bare β-Ga2O3(010), surface Ga atom (bonded to 3 O, and to O of the adsorbate; 0.1 Å below the adsorbate-free surface's top heavy atom) beside intact adsorbed iPrOH, coverage 0.73 per nm²
functional: HSE06 ΔSCF on r2SCAN+rVV10 geometries
remark: its lab check passed, but had no case like this; the surface is metastable, as it has a lower form
core-level Ga 2p3/2 binding-energy shift (relative to the substrate's own line): -0.19 eV